compound & symmetry & method & result \\
\hline
In₃Au₂Ti₃ & P6̄2m & r²SCAN & electrons per atom (filled shells, Ti 3d) 2.9; band centre from the Fermi level (filled shells, Ti 3d) -1.80 eV; electrons per atom (filled shells, Au 5d) 9.5; band centre from the Fermi level (filled shells, Au 5d) -5.62 eV; electrons per atom (filled shells, In 5s) 1.2; band centre from the Fermi level (filled shells, In 5s) -6.16 eV \\
GaMn₃C₂ & P6₃/mmc & r²SCAN & resistivity times mean free path along worst axis 204 ×10⁻¹⁶ Ω m² \\
Zn₂Pd₂Ca & I4/mmm & r²SCAN & nearest neighbours (Zn–Zn) 2.45 Å; nearest neighbours (Pd–Zn) 2.50 Å; nearest neighbours (Ca–Zn) 3.23 Å \\
Mg₂SrBaF₈ & I4̄ & r²SCAN & elastic constant (C11) 90.8 GPa; elastic constant (C12) 58.3 GPa; elastic constant (C13) 41.8 GPa; elastic constant (C33) 81.1 GPa; elastic constant (C44) 18.6 GPa; elastic constant (C66) 22.5 GPa \\
CaZnGa & C2/m & r²SCAN & elastic constant (C11) 97.3 GPa; elastic constant (C12) 28.7 GPa; elastic constant (C13) 27.7 GPa; elastic constant (C22) 130 GPa; elastic constant (C23) 25.6 GPa; elastic constant (C33) 107 GPa \\
Ti₁₁Ba₄O₂₆ & P1 & r2SCAN+SOC & r2SCAN gap with the coupling 3.27 eV \\
Ga₄AgSc & Immm & r²SCAN & width of hyperbolic range 0.00 eV; mean interband ε2 from 800 to 2500 nm 46 \\
Al₃IrLa₂ & P6₃/mmc & r²SCAN & magnetisation 0.024 T; spin polarisation at Fermi level 47 % \\
CuBrCl & Cmc21 & r2SCAN+rVV10 & hole density of states mass 7.8 m_e; effective density of valence states at 300 K 5.5e+20 per cm³; distance to the next valence band of its spin 0.00 eV \\
HfGaLiCl₆ & P3̄1c & r2SCAN+rVV10 & hole mass (in the ab plane) 0.88 m_e; hole mass (along c) 0.68 m_e \\
La4Cu & I4/m & r²SCAN & permittivity at 633 nm (ε1) -11; permittivity at 633 nm (ε2) 24 \\
PdRh₆Ti₅ & Immm & r²SCAN & states at the Fermi level per eV per atom of its element (Ti 3d) 0.81; states at the Fermi level per eV per atom of its element (Rh 4d) 0.38; states at the Fermi level per eV per atom of its element (Pd 4d) 0.29 \\
Eu₃Ba₂Si₇ & P6̄2m & r²SCAN & net moment 0.00 μB/atom \\
Sc₄MgCaS₈ & R3m & r²SCAN & r2SCAN gap without the coupling 2.43 eV \\
Pu₂MnSrN₄ & Cmcm & r²SCAN & electron mass (along b) 4.8 m_e; electron mass (along a) 16 m_e; electron mass (along c) 34 m_e \\
La2SeS2 & P-3m1 & r2SCAN+rVV10 & bulk modulus 62 GPa \\
Co₄Hf₄Ge₇ & I4/mmm & r²SCAN & shear modulus 104 GPa; Young's modulus 261 GPa; Poisson ratio 0.25; density 10.9 g/cm³; hydrostatic bulk modulus 174 GPa; universal anisotropy index 0.14 \\
C₂₄H₁₈BrCo₂KO₈ & P1̄ & r2SCAN+rVV10 & elastic constant (C24) 0.1 GPa; elastic constant (C25) -1.5 GPa; elastic constant (C26) -2.8 GPa; elastic constant (C34) 3.5 GPa; elastic constant (C35) -3.2 GPa; elastic constant (C36) -2.6 GPa \\
Al₂PdIrSr & P4/nmm & r²SCAN & unscreened plasma energy of free electrons 4.48 eV; least unscreened plasma energy over polarisations 3.58 eV; lowest plasmon 14.14 eV; plasmonic quality −ε1/ε2 at 633 nm 0.44; sunlight absorbed by an opaque piece 35 %; daylight through a 10 nm film 30 % \\
ZrInTe₂ & R3m & r2SCAN+rVV10 & reflectance (450 nm) 36 %; reflectance (550 nm) 33 %; reflectance (633 nm) 38 %; reflectance (650 nm) 40 % \\
Cs2TlCu2Cl7 & I4/mmm & r2SCAN+rVV10 & sizes of spin moments (with spin-orbit coupling, Cu) 0.47 μB \\
NiCu2Al6 & Immm & r²SCAN & bulk modulus 111 GPa \\
FeCs₅O₄ & P2₁/c & r2SCAN+U+rVV10 & bulk over shear modulus 2.88; longitudinal sound speed 2.80 km/s; transverse sound speed 1.36 km/s; mean sound speed 1.53 km/s; Debye temperature 155 K; minimum lattice thermal conductivity 0.35 W/(m K) \\
HgMgP₂O₇ & P1̄ & r²SCAN & electrons per atom (filled shells, Hg 5d) 9.9; band centre from the valence band top (filled shells, Hg 5d) -4.68 eV; electrons per atom (filled shells, P 3p) 1.1; band centre from the valence band top (filled shells, P 3p) -5.65 eV; electrons per atom (filled shells, O 2p) 5.1; band centre from the valence band top (filled shells, O 2p) -3.23 eV \\
Rh₄RuHf₅ & P4/mmm & r²SCAN & interband ε2 (3 eV) 9.8; interband ε2 (5 eV) 13 \\
RhMoTiHf & P4mm & r²SCAN & states at the Fermi level per eV per atom of its element (Hf 5d) 0.43; states at the Fermi level per eV per atom of its element (Ti 3d) 0.67; states at the Fermi level per eV per atom of its element (Mo 4d) 1.12; states at the Fermi level per eV per atom of its element (Rh 4d) 0.49 \\
CaMgSi & P21/m & r²SCAN & distance to the next valence band 0.01 eV \\
CaMg6Ga2 & P4/mmm & r²SCAN & interband ε2 (3 eV) 6.7; interband ε2 (5 eV) 2.2 \\
PdMoTa₆ & I4/mmm & r²SCAN & interband ε2 (3 eV) 16; interband ε2 (5 eV) 12 \\
Pt₂Rh₃La & P6/mmm & r²SCAN & bulk modulus 189 GPa \\
Np2BrCl5 & Pm & r2SCAN+U & field gradient Vzz (Br) -7.72 ×10²¹ V/m²; field gradient's asymmetry (Br) 0.78; quadrupole coupling size (Br) 57.6 MHz; highest NQR line (Br) 31.6 MHz \\
PS₂ & P2₁ & r2SCAN+rVV10 & elastic constant (C46) -1.5 GPa \\